Computed values

* BaTaS3 (space group #194), in the unit cell of BaVS3: r2SCAN average DOS within approximately ±0.2 eV of the Fermi level 0.245 states/eV per atom
* NaHSn2O5 (space group Cm), on the lattice of NaHZr2O5: SCAN calculated band-gap energy 0.49 eV